Computed values

Pb3SSe2 in P21/m was studied in PET-OMAD-S (machine-learned potential), where its lowest optical phonon at the zone centre (negative if imaginary) equals 29.91 cm⁻¹. The (001) facet of LaPd4Ge2 in P42/mnm (7.9-Å-thick slab) was studied in DFT-r2SCAN, where its surface energy equals 1.4 J/m². Within DFT-HSE06, the (0001) facet of RbMo3Se3 in P63/m (8.9-Å-thick slab) is found to have an ionization energy of 4.7 eV. Within HSE06+D3(BJ), a 2D form of HfPt4S4Se6 in C2/m (layer count 1) is found to have an ionization energy of 6.2 eV. Within SG4, ZrTaSn2S8 in P2/m is found to have a density of states within about 0.4 eV of the Fermi level of 0.242 states/eV per atom. Within DFT-r2SCAN, a neutral vacancy on the Bi sublattice (V_{Bi}) (site 1 of 2) in LaBi2AlO6 in R3 (30-atom cell, chemical potentials of the pure elements) is found to have a formation energy of 4.8 eV. A Sn dopant on an In site (Sn_{In}) (next to 1 As and 3 Sb) in ordered In0.75Al0.25As0.5Sb0.5 in R3m (1-in-12 replacement) was studied in PET-MAD-S 1.6+D3(BJ) (machine-learned potential), where its substitution energy equals 0.4 eV. The (001) facet of NiSb2 in Pa-3 (12.4-Å-thick slab) was studied in DFT (LDA) (remark: doubtful: it includes the strain energy of another functional's geometry), where its surface energy equals 0.7 J/m². A neutral vacancy on the K sublattice (V_{K}) (site 2 of 2) in ordered Cs0.25Rb0.25K0.5Cl in P2/m (32-atom cell, chemical potentials of the pure elements) was studied in MACE-MPA-0+D3(BJ) (machine-learned potential), where its formation energy equals 3.6 eV. Within DFT-r2SCAN, GeTiSe3 in R-3 is found to have a magnetic moment of 0.1 μB per atom. Within TM, a Ti dopant on a Zr site (Ti_{Zr}) in Zr2PdSb3 in P-4m2 (x_Ti = 25%) is found to have a density of states within about 0.4 eV of the Fermi level of 0.581 states/eV per atom. A Mn dopant on a Ni site (Mn_{Ni}) (site 1 of 2) in BaNi4O8 in R-3m (1-in-8 replacement) was studied in DFT-HSE06, where its net spin moment of the cell equals 7 μB. Within DFT-PBEsol, the (110) surface of MgAu2Bi in P4/mmm (12.1 Å film) is found to have a surface energy of 0.7 J/m². The (100) facet of NiCu2Al in I-4m2 (9.1-Å-thick slab) was studied in WC, where its density of states within about 0.2 eV of the Fermi level equals 0.464 states/eV per atom. Within DFT (LDA), NbMo3S4Se4 in Cm (remark: doubtful: it includes the strain energy of another functional's geometry) is found to have a formation energy of -0.9 eV per atom. Within DFT (LDA), the (100) facet of ordered Sn0.8Ge0.2Te in I4 (4.9-Å-thick slab) is found to have an ionization energy of 4.7 eV.